Simulation summary

Compound, Symmetry, System, Functional, Remark, Result
Al2GaTe3, C2/m, -, AM05, doubtful: it includes the strain energy of another functional's geometry, formation energy per atom -0.21 eV/atom
Cs3Au2Br, P4/mmm, "(110) surface, 8.9 Å thin film", PBEsol, -, surface energy γ 0.17 J m-2
TaSn2SSe5, P3m1, "Ga substituting for Sn (next to 6 Se), 1 in 8", rVV10, -, substitution energy E_sub 0.09 eV
Nb3TeI7, P3m1, "two-dimensional structure, 3-layer stack", HSE06+D3(BJ), doubtful: the gap is so narrow that the bands may be crossed or inverted, calculated direct band gap 0.105 eV
HgMoNiIr, I4/mmm, -, PBEsol+DMFT, -, max. long-lived d moment (PM state) 0.103 μ_B; maximum instantaneous local moment of a d shell 1.768 μ_B; mass enhancement m*/m 1.183
Rb2GeClI2Br, Immm, -, PBEsol, -, formation energy per atom -1.35 eV/atom
BaCuSn, C2/m, -, r2SCAN+SOC, -, atomic volume 29.9 Å^3/atom
Rh2Co3, R-3m, "(10-11) surface, 11.2 Å thin film", optPBE-vdW, -, E_vac − E_F 4.83 eV
rubidium hydrogen sulfide (RbHS), P21/m, "(010) surface, 10.1 Å thin film", GW (G0W0 from r2SCAN), doubtful, calculated E_g 5.96 eV
ScCuOS, P4/nmm, -, LDA, -, formation energy per atom -2.16 eV/atom
AgInSnSe4, Imma, -, HSE06, -, atomic volume 26.1 Å^3/atom
Rb6TeSF2, Fm-3m, -, r²SCAN, -, CBM effective mass 0.29 mₑ